Computed values

DD-r2SCAN gives the F_C-C_Si complex in 4H-SiC (hexagonal Si site plus cubic (k) C site, M(q = +2) = 1 μ_B, M(q = +1) = 0 μ_B) (remark: may be a broken-symmetry spin state) a configuration coordinate displacement ΔQ for the +2/+1 transition of 3.46 amu^½ Å and a maximum displacement of any atom between the q = +2 and q = +1 geometries of 0.69 angstrom.
HISS gives the V_Ge-V_Ge complex in zinc-blende SiGe (chemically ordered alloy, total spin moment of 1 μ_B in the -1 charge state and 0 μ_B in the -2 charge state) (remark: the same atoms are lower as another defect) a configuration coordinate displacement ΔQ for the -1/-2 transition of 3.34 amu^½ Å and a maximum displacement of any atom between the q = -1 and q = -2 geometries of 0.35 angstrom.
DD-r2SCAN gives the F_i-Bi_Si complex in Si (μ_tot(q = +2) = 0 μB, μ_tot(q = +1) = 1 μB) (remark: one charge is never the lowest (negative U); the pair isn't bound at some charges) a configuration coordinate displacement ΔQ for the +2/+1 transition of 1.86 amu^½ Å and a maximum displacement of any atom between the q = +2 and q = +1 geometries of 0.22 angstrom.
DD-r2SCAN gives C_Al in AlN (μ_tot(q = +2) = 1 μB, μ_tot(q = +1) = 0 μB) a configuration coordinate displacement ΔQ for the +2/+1 transition of 3.80 amu^½ Å and a maximum displacement of any atom between the q = +2 and q = +1 geometries of 0.64 angstrom.